YAg2In4 (P4/mmm)
functional: r2SCAN+rVV10
V/N: 22.8 Å3/atom

GeSi$_{11}$C$_2$ (R3m)
functional: r²SCAN
lowest optical phonon frequency at Γ (imaginary shown as negative): 63.69 cm-1